Calculated properties

clean GaN(10-10), surface Ga atom (bonded to H and 3 N; 0.2 Å above the adsorbate-free surface's top heavy atom) beside reacted SiH4 (split into SiH3 (on N) and H (on Ga)), adsorbate coverage of 1.01 per nm² / r2SCAN ΔSCF on r2SCAN+rVV10 geometries (remark: its lab check passed, but had no case like this; other products may be lower) / Ga 2p3/2 BE shift from the substrate signal: 0.46 eV / Ga 2p3/2 BE shift from the substrate line (initial-state part only): 0.28 eV / Ga 2p3/2 core-level shift from the substrate line (final-state part only): 0.18 eV
hydroxylated β-Ga2O3(010), with 5.8 terminal OH and 5.8 bridging OH per nm², surface Ga atom (bonded to 3 O, and to 2 F of the adsorbate; 1.5 Å below the adsorbate-free surface's top heavy atom) beside reacted MoF6 (split into F5MoO (with O from the slab, on Ga) and F (on Ga)), coverage 0.73 per nm² / HSE06 ΔSCF on r2SCAN+rVV10 geometries (remark: its lab check passed, but had no case like this; other products may be lower) / Ga 2p3/2 BE shift from the substrate signal: 0.43 eV